Calculated properties

We ran r2SCAN on substitutional O on the P site at the P-core 30° Shockley partial in gallium phosphide (GaP) [F-43m] (Burgers vector 1/6⟨112⟩, line along ⟨110⟩, glide plane (111), core structure: glide set, with its core atoms paired along the line, one defect per 15.4 Å of line) and found that its nearest-neighbor distance of O at the dislocation core, charge state -1 is 1.95 Å, its Löwdin atomic charge of O at the dislocation core (defect charge state -1) is -0.68 e, its distance of the lowest-energy site from the dislocation core centre, charge state -1 is 0.9 Å and its excess Voronoi volume of its most stable site in the clean dislocation core, for charge state -1 is 0.5 %.